Simulation summary

When the reaction [CH2O3S]H* + RuO4 → [CH2O3S]ORuO2(OH)* at a full inhibitor layer of methanesulfonic acid (bound by MeSO3H + OH* → CH3SO3* + H2O; 3.4 per nm²), less one molecule per cell, on OH-terminated amorphous SiO₂ (4.1 OH nm⁻²) (lateral cell area 1.45 nm², under 10 Pa of gas) is calculated with transition-state theory on r2SCAN+rVV10 (remark: not checked against measurements; an unconfirmed saddle; one patch of a glass that a learned potential made; the slab has a lower form; with estimated vibrations), the Arrhenius parameter Ea for the rate constant from the adsorbed state at 250 °C is 1.37 eV, the log10 of the frequency factor for reaction of the adsorbed molecule in s⁻¹ at 250 °C is 11.6, the log10 of the first-order rate constant for reaction of the adsorbed species, in s⁻¹, at 250 °C is -1.7, the log kb (base 10, backward reaction, s⁻¹) at 250 °C is -3.1 and the base-10 logarithm of the reactive sticking coefficient, 250 °C is -12.3.